Computed values

| Crystal | Case | Theory | Hill-averaged shear modulus G$_{H}$ [GPa] | Young's modulus E in the Hill approximation [GPa] | Second-order elastic constant C$_{11}$ [GPa] | Second-order elastic constant C$_{12}$ [GPa] | Second-order elastic constant C$_{44}$ [GPa] | Poisson's ratio from the Hill-averaged bulk and shear moduli | lab value |
|---|---|---|---|---|---|---|---|---|---|
| antifluorite magnesium plumbide | - | vdW-DF-cx | 25.73 | 64.01 | 70.48 | 27.18 | 28.88 | 0.244 | shear modulus 28.4 GPa (Voigt average from measured stiffnesses), Young's modulus 68.2 GPa, C11 71.7 GPa, C12 22.1 GPa, C44 30.9 GPa, Poisson's ratio 0.21 |
| titanium nitride | on the lattice of HfN | PET-OMat-S (machine-learned potential) | 84.17 | 206.0 | 181.8 | 95.37 | 131.3 | 0.224 | unstrained TiN (Fm-3m): shear modulus 173 GPa (Brillouin scattering), Young's modulus 450 GPa (298 K), Poisson's ratio 0.22 (ceramic); unstrained TiN (cubic, Fm-3m): C11 625 GPa, C12 165 GPa, C44 163 GPa |